DFT results

At the r2SCAN level, B2 ZnLa (r²SCAN geometry) (remark: the lattice has imaginary phonons at 295 K in one or more functionals) shows an areal ballistic conductance for transport normal to the (001) plane of 0.575 ×10¹⁵ S/m², an areal ballistic conductance for transport normal to the (110) plane of 0.632 ×10¹⁵ S/m² and an areal ballistic conductance for transport normal to the (111) plane of 0.648 ×10¹⁵ S/m². At the PBEsol level, SnRhHf (P-62c, #190) (r²SCAN geometry) shows an areal ballistic conductance for transport normal to the (0001) plane of 0.342 ×10¹⁵ S/m², an areal ballistic conductance for transport normal to the (10-10) plane of 0.116 ×10¹⁵ S/m², an areal ballistic conductance for transport normal to the (11-20) plane of 0.119 ×10¹⁵ S/m² and an areal ballistic conductance for transport normal to the (10-11) plane of 0.242 ×10¹⁵ S/m². At the HSE06 level, TiRhSi (Pnma) (r2SCAN structure, axes b < a < c) shows an areal ballistic conductance for transport normal to the (001) plane of 0.519 ×10¹⁵ S/m², an areal ballistic conductance for transport normal to the (100) plane of 0.391 ×10¹⁵ S/m², an areal ballistic conductance for transport normal to the (010) plane of 0.512 ×10¹⁵ S/m², an areal ballistic conductance for transport normal to the (110) plane of 0.473 ×10¹⁵ S/m², an areal ballistic conductance for transport normal to the (101) plane of 0.476 ×10¹⁵ S/m² and an areal ballistic conductance for transport normal to the (011) plane of 0.519 ×10¹⁵ S/m². According to HSE06, AuCa (Cmcm, #63) (geometry optimized at the r²SCAN level, axis convention a < c < b) has an areal ballistic conductance for transport normal to the (001) plane of 0.626 ×10¹⁵ S/m², an areal ballistic conductance for transport normal to the (100) plane of 0.373 ×10¹⁵ S/m², an areal ballistic conductance for transport normal to the (010) plane of 0.490 ×10¹⁵ S/m², an areal ballistic conductance for transport normal to the (110) plane of 0.401 ×10¹⁵ S/m², an areal ballistic conductance for transport normal to the (101) plane of 0.546 ×10¹⁵ S/m² and an areal ballistic conductance for transport normal to the (011) plane of 0.617 ×10¹⁵ S/m². According to LAK, Al2Ru3La5 (I2_13, #199) (r²SCAN geometry) has an areal ballistic conductance for transport normal to the (001) plane of 0.246 ×10¹⁵ S/m², an areal ballistic conductance for transport normal to the (110) plane of 0.242 ×10¹⁵ S/m² and an areal ballistic conductance for transport normal to the (111) plane of 0.243 ×10¹⁵ S/m². According to r2SCAN, LuB2C2 (P4/mbm) (r2SCAN structure) has an areal ballistic conductance for transport normal to the (001) plane of 0.537 ×10¹⁵ S/m², an areal ballistic conductance for transport normal to the (100) plane of 0.488 ×10¹⁵ S/m², an areal ballistic conductance for transport normal to the (110) plane of 0.492 ×10¹⁵ S/m², an areal ballistic conductance for transport normal to the (101) plane of 0.495 ×10¹⁵ S/m² and an areal ballistic conductance for transport normal to the (111) plane of 0.494 ×10¹⁵ S/m². According to r2SCAN, A15 Mo3Ge (r²SCAN geometry) has an areal ballistic conductance for transport normal to the (001) plane of 0.820 ×10¹⁵ S/m², an areal ballistic conductance for transport normal to the (110) plane of 0.783 ×10¹⁵ S/m² and an areal ballistic conductance for transport normal to the (111) plane of 0.784 ×10¹⁵ S/m². At the PBEsol level, Tl2Mg5 (Ibam, #72) (after r2SCAN structural relaxation, unit cell with c < a < b) shows an areal ballistic conductance for transport normal to the (001) plane of 0.475 ×10¹⁵ S/m², an areal ballistic conductance for transport normal to the (100) plane of 0.464 ×10¹⁵ S/m², an areal ballistic conductance for transport normal to the (010) plane of 0.510 ×10¹⁵ S/m², an areal ballistic conductance for transport normal to the (110) plane of 0.486 ×10¹⁵ S/m², an areal ballistic conductance for transport normal to the (101) plane of 0.486 ×10¹⁵ S/m² and an areal ballistic conductance for transport normal to the (011) plane of 0.479 ×10¹⁵ S/m².